Task: estimate the r2SCAN+rVV10 result for RbNaCdSe2 (P3m1, No. 156).
Answer: convex hull distance ΔE_hull 36 meV atom⁻¹, E_coh 2.85 eV atom⁻¹ and crystallographic density Dx 4.29 g cm⁻³

Task: estimate the r2SCAN meta-GGA result for K3AsO3Se (P2_1/m, No. 11).
Answer: convex hull distance ΔE_hull 0.0 meV atom⁻¹, E_coh 3.73 eV atom⁻¹ and crystallographic density Dx 3.01 g cm⁻³